DFT results

We ran PBEsol (partly with r2SCAN force constants) + T-matrix and Boltzmann transport on the Y_C defect in 4H-silicon carbide (space group P63mc) (off-center Y_C at the k site of the 4H polytype, q = +2, 1 unpaired electron, 1×10²⁰ defects cm⁻³, without phonon-carrier scattering, isotropic average) (remark: the same calculation in r2SCAN missed its lab check on dopants that give free carriers; the defect's scattering is probably a little low; leaves out scattering by the defect's spin or reorientation; from a small supercell, whose images affect the defect strongly) and found that its lattice thermal conductivity at 300 K (free paths limited by boundaries to 20 nm) is 19.4 W/(m K), its lattice thermal conductivity at 300 K (free paths limited by boundaries to 100 nm) is 33.9 W/(m K) and its lattice thermal conductivity at 300 K (free paths limited by boundaries to 1000 nm) is 48.7 W/(m K).